Computed values

DFT-r2SCAN predicts that Mn2As2O7 (manganese(II) pyroarsenate) in C2/c, monoclinic has a shear modulus μ of 41 GPa and a Young modulus of 111 GPa.
DFT-HSE06 predicts that Sc2Sn3Br12 in R3c has a calculated minimum direct energy gap of 3.55 eV and a calculated band gap in the presence of spin-orbit coupling of 3.36 eV.